Simulation summary

* pyrrole adsorbed on bare TiN(100), intact molecule, surface coverage 0.86 nm^-2: rev-vdW-DF2 (remark: the same calculation in r2SCAN+rVV10 missed its lab check) energy of adsorption, negative when adsorption is favorable -0.67 eV